First-principles data

LaPd₄Bi [F4̄3m, no. 216] by r2SCAN → magnetization 0.047 T, degree of spin polarisation at the Fermi energy 9 %
C2H2BrN3 [Pbca] by r2SCAN+rVV10 → energy above the convex hull 294 meV/atom, cohesive energy 4.44 eV/atom, density 2.42 g/cm³
Y₃Pt₂Ag [Cmmm, no. 65] by r2SCAN → elastic tensor component C44 35.7 GPa, elastic tensor component C55 36.8 GPa, elastic tensor component C66 34.1 GPa
PuHfO₃ [Pnma, no. 62] by r2SCAN → E_f -3.40 eV/atom